| crystal | case | theory | density of states within about 0.2 eV of the Fermi level [states/eV per atom] |
|---|---|---|---|
| BaSi | (100) film, about 7 Å thick, with La for the outermost Ba | PBEsol | 1.175 |